[RPBE] Mo5 cluster on Rh(111), no chemical reaction with the support (remark: the same calculation in r2SCAN+rVV10 missed its lab check): energy of the heaped or upright form less the flat-lying form = 0.88 eV
[HSE06] tetragonal titanium dihydride, r2SCAN-relaxed structure: ballistic conductance per unit area across the (001) plane = 0.480 ×10¹⁵ S/m², ballistic conductance per unit area across the (100) plane = 0.454 ×10¹⁵ S/m², ballistic conductance per unit area across the (110) plane = 0.428 ×10¹⁵ S/m², ballistic conductance per unit area across the (101) plane = 0.461 ×10¹⁵ S/m², ballistic conductance per unit area across the (111) plane = 0.450 ×10¹⁵ S/m²
[r2SCAN on r2SCAN+rVV10 geometries] amorphous SiOₓ with x = 1.5 (modelled as Si44O66), reaction Si-O + HF → Si-F + H-O of one molecule with one Si-O bond, at one 1.63 Å bond picked as typical, with the attacked Si bonded to 3 O and 1 Si, and the leaving O to 2 Si at an angle of 137° to the bond (remark: barely checked against measurements; the glass is a bond-switching model; probably about 0.2 eV too low, to judge by coupled cluster on molecules): transition-state energy relative to the gas-phase molecule and pristine glass = 1.07 eV, transition-state energy above the molecule's lowest state beside the bond = 1.49 eV
[CCSD(T)//ωB97X-D3(BJ)] the gas-phase protolysis BBr3 + HI → BBr2I + HBr (remark: the same calculation in ωB97M-V missed its lab check on activation energies; its basis overbinds saddles with such heavy atoms, so the barrier is probably too low): enthalpy of activation at 298 K (singlet pathway, from separated reactants) = 88.4 kJ mol⁻¹
[r2SCAN (VASP)] elemental silver [Fm-3m], Ag-site La at the (111) ISF: lanthanum Bader net charge at the nearest site to the fault plane = 1.4 e, distance from La on the site closest to the fault plane to its nearest Ag neighbor = 3.019 Å, off-center displacement of La at the site closest to the fault plane = 0.00 Å, net atomic charge of La from Bader analysis, far from the fault = 1.4 e, minimum La–Ag distance far from the fault plane = 3.016 Å, La off-site displacement (far from the fault plane) = 0.00 Å
[PBEsol ΔSCF on r2SCAN+rVV10 geometries] Mo(110) (clean surface), N atom (in C4H12N2Sn; bonded to 2 C and Sn) of reacted Sn(NMe2)4 (split into C4H12N2Sn (on Mo) and 2 × C2H6N (on Mo)), θ = 0.89 nm⁻² (remark: not checked against measurements; other products may be lower; the hole is probably overscreened in this small cell; a charge-transfer final state, so the main line may lie higher): work-function-corrected N 1s binding energy shift (adsorbate-free surface Φ added) from N bonded to 2 C and Sn in tetrakis(dimethylamido)tin(IV) vapour = -0.73 eV
[RPBE on r2SCAN+rVV10 geometries] Ru (single atom) / free-standing 1L h-BN with one V_N (remark: not checked against measurements; leaving the opening costs more): top-to-bottom penetration barrier (Eb) from the as-landed adsorbed state = 4.09 eV, bottom-to-top penetration barrier (Eb) from the as-landed adsorbed state = 4.09 eV
[r2SCAN] tungsten disilicide [I4/mmm], diffusion of interstitial B, highest saddle point on the [001] migration path, B adjacent to 4 Si and 2 W: vibrational quantum of B for the lower of two modes orthogonal to the reaction coordinate (rigid host) = 86 meV, vibrational quantum of B for the higher of two modes orthogonal to the reaction coordinate (rigid host) = 90 meV
[r2SCAN+rVV10] Hf2Si2O5N2 (amorphous), reaction Si-O + HF → Si-F + H-O of one molecule with one Si-O bond, at one 1.64 Å bond picked for a low transition state and for a low product, with the attacked Si bonded to 3 O and 1 N, and the leaving O to 1 Si and 2 Hf at angles of 90° and 138° to the bond (remark: barely checked against measurements; a learned potential made the glass; other bonds change too; probably about 0.2 eV too low, to judge by coupled cluster on molecules; the search is unsure in glasses with a metal; the attacked bond doesn't fully break): transition-state energy relative to the gas-phase molecule and pristine glass = -0.50 eV, transition-state energy above the molecule's lowest state beside the bond = 0.12 eV
[optB88-vdW//r2SCAN+rVV10] bare W(110) slab, inhibitor layer of butylsilane (bound by SiH3(nBu) → SiC4H11* + ½ H2), in-plane cell area 1.48 nm² (remark: r2SCAN+rVV10 missed its lab check on layers' densities and losses; a denser layer of further products may form): reaction energy per added molecule from 4 to 4.7 per nm² = -1.80 eV
[r2SCAN] non-crystalline InGaZnO4 formed by cooling at 3 kelvin per picosecond, In atom (bonded to 5 O; 2.62 Å from the defect) at an O vacancy (charge +2; the missing O was bonded to 3 In and 1 Zn; nearest metals In at 2.2 Å, In at 2.3 Å, In at 2.6 Å, Zn at 2.7 Å and Ga at 3.1 Å) (remark: such values missed their lab check, which had only other elements; a learned potential made the glass): ¹¹⁵In NMR quadrupolar coupling parameter C_Q = 159 MHz, asymmetry parameter of the nuclear quadrupole interaction = 0.89
[HSE06] substitutional Ga on an Hf site near the amorphous HfO2/amorphous InGaZn4O7 interface, 5-coordinated site (all O) in amorphous HfO2, 0.7 Å away from interface 1 (remark: one site in one model; a metastable level; this method missed its lab check): Fermi level above the amorphous InGaZn4O7 VBM at which charge states 0 and -1 have equal formation energy = 1.07 eV, (0/-1) charge transition level below the CBM of amorphous InGaZn4O7 = 1.40 eV, Fermi level above the amorphous HfO2 VBM at which charge states 0 and -1 have equal formation energy = 0.80 eV, (0/-1) charge transition level below the CBM of amorphous HfO2 = 4.76 eV
[RPBE//r2SCAN+rVV10] bare Cu(111) slab, full inhibitor layer of pentanenitrile (bound by BuCN → C5H8N* + ½ H2), surface cell area 1.48 nm², 6.1 molecules nm⁻² (remark: r2SCAN+rVV10 missed its lab check on layers' densities and losses; the full layer is unfavourable at 200 °C and 100 Pa; this layer may not form): average ΔE of reaction per molecule = 1.50 eV, reaction energy for re-adsorption of the most weakly bound molecule = 2.20 eV
[r2SCAN] o-hafnium dioxide [Pca21], F substitutional on O, charge-state-specific ground-state geometry (remark: not checked against measurements): minimum principal component of the elastic dipole tensor, charge state +1, Fermi level at the valence band maximum (positive for expansion) = -3.1 eV, middle of the three eigenvalues of the elastic dipole P, charge state q = +1, Fermi level pinned at the VBM, P > 0 for expansion = 1.4 eV, P1 in the +1 charge state for EF = Ev (elastic dipole principal values ordered P1 ≥ P2 ≥ P3, positive for dilatation of the crystal) = 3.1 eV
[scalar-relativistic r2SCAN] an isolated pair of neutral Sr and Sn atoms, lowest electronic state found, classical scattering by the repulsive part of the potential, by centre-of-mass energy (remark: not checked against measurements): transport cross section at 100 eV = 5.40 Å², transport cross section at 300 eV = 3.31 Å², transport cross section at 1000 eV = 1.83 Å², transport cross section at 3000 eV = 0.966 Å²
[r2SCAN + T-matrix and Boltzmann transport] carbon [Fd-3m], Zn at an interstitial site, zero net charge (remark: this method missed its lab check): n_defect for a 10% reduction in κL at 300 K = 9.1e+17 per cm³, n_defect for a 50% reduction in κL at 300 K = 1.3e+19 per cm³
[r2SCAN] Y-doped polar orthorhombic Hf0.5Zr0.5O2 (Pca2₁) with Y on 6.25% of cation sites and charge-compensating vacancies on 1.56% of O sites, Hf15Zr15Y2O63 SQS supercell, one configuration, matched to the polar phase's (111) plane at +2% biaxial strain, own lowest-energy orientation (remark: not checked against measurements): min(apc, bpc, cpc) = 5.111 Å, intermediate pseudocubic lattice parameter = 5.139 Å, max(apc, bpc, cpc) = 5.319 Å
[PBEsol ΔSCF on r2SCAN+rVV10 geometries] bare Co(0001), surface Co atom (bonded to 9 Co, and to F and Mo of the adsorbate; level with the adsorbate-free surface's top heavy atom) beside reacted MoF6 (split into F5Mo (on Co) and F (on Co)), coverage 1.19 per nm² (remark: its lab check passed, but had no case like this; other products may be lower; about the mean of a spin-split line): XPS chemical shift of Co 2p3/2 from the substrate component = -0.09 eV
[RPBE on r2SCAN+rVV10 geometries] orthorhombic (Pca2_1) Hf0.5Zr0.5O2(001) ferroelectric capacitor with N-terminated WN(0001) electrodes at zero bias, film thickness 8 cation planes, chemically ordered alloy, NiAs-structured WN strained in-plane to match the film, atomically sharp interfaces, single-domain state, P measured from cubic fluorite (remark: the same calculation in r2SCAN+rVV10 missed its lab check; the electrode is strained by up to 7.2%; the relaxation didn't fully converge; an electrode reconstructed; includes any change in the interface's bonding): change in electron barrier height on polarisation reversal (pointing away from the electrode minus towards it) = -1.38 eV
[ωB97M-V/SMD//B3LYP-D4] the aqueous reaction HOOCCOOH + Ga(OH)2(NHGa(OH)2(H2O))(H2O) → Ga(OH)2(OC(O)(C(O)(OH)))(H2O) + Ga(OH)2(NH2)(H2O), undissociated molecules at 1 mol/L in pure water, no explicit solvent (remark: checked against only a few measurements): ΔrG(25 °C) = -36.5 kJ mol⁻¹, reaction energy (electronic, no ZPE or thermal corrections) = -27.5 kJ mol⁻¹
[rev-vdW-DF2] single Cl-for-Ta substitution in the uppermost atomic plane of Ta(110), Cl displaced from the lattice site after relaxation (remark: this method missed its lab check on pure metals): E_sub (Cl from HCl(g) − ½H2(g), Ta to Ta(s)) = -1.20 eV, ΔE_seg (this site minus the equivalent site at 4.6 Å depth) = -3.37 eV
[HSE06 on r2SCAN+rVV10 geometries] T-phase (P42/nmc) Hf0.5Zr0.5O2 (110) film with 6 layers of metal ions and vacuum on both sides, indexing cell 3.6 × 3.6 × 5.2 Å, alternate-plane Hf/Zr order, substitution per face: 1 × (2 F for one O) per 26 Å² (remark: this method missed its lab check; it may have no barrier to the lower form; only metastable; the k-mesh can miss a band edge): E_vac − E_VBM(bulk) on the side with the higher vacuum level = 9.39 eV, bulk-referenced ionization potential on the side with the lower vacuum level = 9.32 eV
[r2SCAN+rVV10//rev-vdW-DF2] CdCl2-type nickel dichloride [R-3m] (remark: not checked against measurements; open d shells are described poorly without a U): ΔHf(298 K) from Ni(s) and Cl2(g, 1 bar), harmonic approximation = -1.140 eV/atom
[r2SCAN + Landauer transport] asymmetric 22.6° grain boundary (13 -11 3)/(7 13 -9) (Σ13) in fluorite NiSi2 (remark: this method missed its lab check on pure metals' clean boundaries; a form of nearly equal energy has another resistance): resistance–area product (RA) = 2.84 fΩ m², R̄ (incident from (13 -11 3) grain) = 60.8 %, R̄ (incident from (7 13 -9) grain) = 61.5 %, area-normalized Landauer conductance = 0.2157 ×10¹⁵ S/m²
[optB88-vdW//rev-vdW-DF2] chlorine loss from adsorbed CH3Cl (CH3Cl* → CH3* + Cl*) on the Ni/Si-terminated NiSi(010) slab with bulk axes b < a < c (remark: the same calculation in rev-vdW-DF2 missed its lab check): activation energy (Ea) relative to the adsorbed reactant state = 0.67 eV, ETS relative to the gas-phase reactant = 0.26 eV
[ωB97X-D3(BJ)] gaseous Ge(NMe2)⁺, singlet, cation of: (dimethylamido)germanium: stockholder (Hirshfeld) charge on Ge = 0.77 e, net Hirshfeld charge on the dimethylamide ligand = 0.23 e
[r2SCAN] hafnium [P63/mmc], diffusion of interstitial H (remark: this method missed its lab check on activation energies): migration barrier for 3D diffusion without ZPE correction = 0.50 eV, 3D migration energy barrier Em with zero-point correction = 0.46 eV
[LAK on r2SCAN geometries] antimony-doped germanium (Fd-3m) with a substitutional dopant concentration of 2.0×10²⁰ cm⁻³ (0.463 at.%), periodic dopants in the neutral charge state, undoped r2SCAN lattice vectors, spin-orbit effects omitted, bottom of the conduction band taken at L (remark: the same calculation in HSE06 missed its lab check): calculated change in Eg on adding as many electrons to the undoped host in jellium = -0.003 eV
[rev-vdW-DF2] SiH2Cl adsorbed on Si-terminated CoSi2(111) precovered with 4.0 (Cp) per nm², slab cell with a surface area of 1.49 nm² (remark: this method missed its lab check on clean surfaces; the surface itself rearranges; the clean surface's cell may differ in width): ΔE_ads relative to the clean surface (positive = weaker adsorption) = 0.45 eV
[r2SCAN] amorphous 2:1:1 indium-gallium-zinc oxide, In atom (bonded to 5 O; to 6 O without the defect; 2.28 Å from the defect) at an O vacancy (charge +2; the missing O was bonded to 1 In, 1 Ga and 1 Zn; nearest metals Ga at 2.1 Å, Zn at 2.1 Å, In at 2.3 Å, In at 3.7 Å and In at 3.8 Å) (remark: such values missed their lab check, which had only other elements; a learned potential made the glass): ¹¹⁵In NMR quadrupolar coupling parameter C_Q = 334 MHz, asymmetry parameter of the nuclear quadrupole interaction = 0.78
[a collision-limit estimate on ωB97M(2)//PBE0-D3(BJ)] gas-phase reaction GeHF3 → GeF3 + H (remark: not checked against measurements): log10 of the upper limit to the high-pressure-limit rate constant (s⁻¹) at 200 °C = -22.8, log10 of the upper limit to the high-pressure-limit rate constant (s⁻¹) at 300 °C = -15.9, log10 of the upper limit to the high-pressure-limit rate constant (s⁻¹) at 400 °C = -11.0
[RPBE] ε-Cu3Sn [Pmmn], with b the longer of the a and b axes (remark: not checked against measurements): combined area of the spin-up and spin-down Fermi surfaces = 29.4 Å⁻², average Fermi velocity = 10.4 ×10⁵ m/s, density of states at the Fermi level = 0.273 states/(eV atom)